{"formula": "AuFe6Pd12", "sg": "R-3", "xc": "r2SCAN", "field gradient Vzz (Fe) [×10²¹ V/m²]": -1.73, "field gradient's asymmetry (Fe)": 0.64}
{"formula": "CuGa4Ru3", "sg": "Pmmm", "xc": "r2SCAN", "field gradient Vzz (Cu) [×10²¹ V/m²]": 4.77, "field gradient's asymmetry (Cu)": 0.20, "quadrupole coupling size (Cu) [MHz]": 25.4, "highest NQR line (Cu) [MHz]": 12.8}
{"formula": "GaO6Y3", "sg": "Cmc21", "xc": "r2SCAN", "field gradient Vzz (Ga) [×10²¹ V/m²]": -4.66, "field gradient's asymmetry (Ga)": 0.32, "quadrupole coupling size (Ga) [MHz]": 19.3, "highest NQR line (Ga) [MHz]": 9.80}
{"formula": "Bi2Rh3Sn", "sg": "Cmcm", "xc": "r2SCAN", "field gradient Vzz (Sn) [×10²¹ V/m²]": 7.45, "field gradient's asymmetry (Sn)": 0.07, "field gradient Vzz (Bi) [×10²¹ V/m²]": 20.7, "field gradient's asymmetry (Bi)": 0.18, "quadrupole coupling size (Bi) [MHz]": 211, "highest NQR line (Bi) [MHz]": 35.1}
{"formula": "Fe9HfTi2", "sg": "R-3m", "xc": "r2SCAN", "field gradient Vzz (Hf) [×10²¹ V/m²]": 19.7, "field gradient's asymmetry (Hf)": 0.00, "quadrupole coupling size (Hf) [MHz]": 1604, "highest NQR line (Hf) [MHz]": 344, "field gradient Vzz (Ti) [×10²¹ V/m²]": 0.31, "field gradient's asymmetry (Ti)": 0.00}
{"formula": "Au3Sb", "sg": "Pm-3m", "xc": "r2SCAN", "field gradient Vzz (Sb) [×10²¹ V/m²]": 0.00}
{"formula": "Ca4SnAs", "sg": "P4/mmm", "xc": "r2SCAN", "field gradient Vzz (As) [×10²¹ V/m²]": -1.05, "field gradient's asymmetry (As)": 0.00, "quadrupole coupling size (As) [MHz]": 7.86, "highest NQR line (As) [MHz]": 3.93}
{"formula": "C3NO3Ti8", "sg": "R-3m", "xc": "r2SCAN", "field gradient Vzz (C) [×10²¹ V/m²]": 0.41, "field gradient's asymmetry (C)": 0.29, "field gradient Vzz (O) [×10²¹ V/m²]": 0.89, "field gradient's asymmetry (O)": 0.12, "quadrupole coupling size (O) [MHz]": 0.548, "highest NQR line (O) [MHz]": 0.164}
{"formula": "Mg2S8VY3", "sg": "R-3m", "xc": "r2SCAN", "field gradient Vzz (V) [×10²¹ V/m²]": 6.36, "field gradient's asymmetry (V)": 0.61, "quadrupole coupling size (V) [MHz]": 8.00, "highest NQR line (V) [MHz]": 1.65}
{"formula": "Ca2NiPaO6", "sg": "C2/m", "xc": "r²SCAN+U", "field gradient Vzz (Ca) [×10²¹ V/m²]": -1.97, "field gradient's asymmetry (Ca)": 0.51, "quadrupole coupling size (Ca) [MHz]": 1.94, "highest NQR line (Ca) [MHz]": 0.405, "field gradient Vzz (Ni) [×10²¹ V/m²]": -0.22, "field gradient's asymmetry (Ni)": 0.54}
{"formula": "CdF8Rb6", "sg": "Fm-3m", "xc": "r2SCAN", "field gradient Vzz (Rb) [×10²¹ V/m²]": 5.67, "field gradient's asymmetry (Rb)": 0.70, "quadrupole coupling size (Rb) [MHz]": 18.3, "highest NQR line (Rb) [MHz]": 9.86, "field gradient Vzz (Cd) [×10²¹ V/m²]": 0.00}
{"formula": "CaIr2TaZr", "sg": "I-4m2", "xc": "r2SCAN", "field gradient Vzz (Ca) [×10²¹ V/m²]": 1.72, "field gradient's asymmetry (Ca)": 0.00, "quadrupole coupling size (Ca) [MHz]": 1.70, "highest NQR line (Ca) [MHz]": 0.364, "field gradient Vzz (Zr) [×10²¹ V/m²]": 11.8, "field gradient's asymmetry (Zr)": 0.00}
{"formula": "Cu4P2Y", "sg": "P42/mnm", "xc": "r2SCAN", "field gradient Vzz (P) [×10²¹ V/m²]": 3.85, "field gradient's asymmetry (P)": 0.93}
{"formula": "GeHgI2", "sg": "R3m", "xc": "r²SCAN+rVV10", "field gradient Vzz (Ge) [×10²¹ V/m²]": 0.54, "field gradient's asymmetry (Ge)": 0.00, "quadrupole coupling size (Ge) [MHz]": 2.56, "highest NQR line (Ge) [MHz]": 0.427}
{"formula": "Ga2PdSr2Zn", "sg": "Ibam", "xc": "r2SCAN", "field gradient Vzz (Ga) [×10²¹ V/m²]": 1.35, "field gradient's asymmetry (Ga)": 0.61, "quadrupole coupling size (Ga) [MHz]": 5.57, "highest NQR line (Ga) [MHz]": 2.95}
{"formula": "Bi2Cs2InRb", "sg": "Ibam", "xc": "r²SCAN+rVV10", "field gradient Vzz (Cs) [×10²¹ V/m²]": -7.84, "field gradient's asymmetry (Cs)": 0.53, "quadrupole coupling size (Cs) [MHz]": 0.650, "highest NQR line (Cs) [MHz]": 0.135, "field gradient Vzz (Rb) [×10²¹ V/m²]": -5.53, "field gradient's asymmetry (Rb)": 0.64}
{"formula": "AcCs3Se6U2", "sg": "C2/m", "xc": "r²SCAN+rVV10", "field gradient Vzz (Ac) [×10²¹ V/m²]": 14.0, "field gradient's asymmetry (Ac)": 0.02}
{"formula": "AcF8InNa2", "sg": "P2/m", "xc": "r2SCAN", "field gradient Vzz (Na) [×10²¹ V/m²]": 0.61, "field gradient's asymmetry (Na)": 0.63, "quadrupole coupling size (Na) [MHz]": 1.53, "highest NQR line (Na) [MHz]": 0.814, "field gradient Vzz (In) [×10²¹ V/m²]": 12.2, "field gradient's asymmetry (In)": 0.47}
{"formula": "MoRhV2", "sg": "P4/mmm", "xc": "r2SCAN", "field gradient Vzz (V) [×10²¹ V/m²]": 0.40, "field gradient's asymmetry (V)": 0.00, "quadrupole coupling size (V) [MHz]": 0.505, "highest NQR line (V) [MHz]": 0.108, "field gradient Vzz (Mo) [×10²¹ V/m²]": 6.93, "field gradient's asymmetry (Mo)": 0.00}
{"formula": "F6MgNiPd", "sg": "P42nm", "xc": "r²SCAN+U", "field gradient Vzz (Mg) [×10²¹ V/m²]": 0.54, "field gradient's asymmetry (Mg)": 0.45, "quadrupole coupling size (Mg) [MHz]": 2.60, "highest NQR line (Mg) [MHz]": 0.751, "field gradient Vzz (Ni) [×10²¹ V/m²]": -0.68, "field gradient's asymmetry (Ni)": 0.18}
{"formula": "P2Pt8Sr", "sg": "C2/m", "xc": "r2SCAN", "field gradient Vzz (Sr) [×10²¹ V/m²]": -4.36, "field gradient's asymmetry (Sr)": 0.35, "quadrupole coupling size (Sr) [MHz]": 32.2, "highest NQR line (Sr) [MHz]": 5.31, "field gradient Vzz (P) [×10²¹ V/m²]": 2.83, "field gradient's asymmetry (P)": 0.76}
{"formula": "AsGa2Sc5", "sg": "Amm2", "xc": "r2SCAN", "field gradient Vzz (As) [×10²¹ V/m²]": 6.77, "field gradient's asymmetry (As)": 0.27, "quadrupole coupling size (As) [MHz]": 50.9, "highest NQR line (As) [MHz]": 25.8}
{"formula": "Na2PbSeTe", "sg": "Cmcm", "xc": "r²SCAN+rVV10", "field gradient Vzz (Te) [×10²¹ V/m²]": 26.0, "field gradient's asymmetry (Te)": 0.48, "field gradient Vzz (Se) [×10²¹ V/m²]": -13.0, "field gradient's asymmetry (Se)": 0.52}
{"formula": "CrO9Sr3Ti2", "sg": "C2/m", "xc": "r²SCAN+U", "field gradient Vzz (Cr) [×10²¹ V/m²]": -8.04, "field gradient's asymmetry (Cr)": 0.03, "quadrupole coupling size (Cr) [MHz]": 29.2, "highest NQR line (Cr) [MHz]": 14.6, "field gradient Vzz (Ti) [×10²¹ V/m²]": -1.15, "field gradient's asymmetry (Ti)": 0.12}